compound & system & theory & ZPVE [eV] \\
\hline
gaseous MoO2(OMe)2⁺ & doublet, cation of: dimethoxodioxomolybdenum & ωB97X-D3(BJ) & 2.453 \\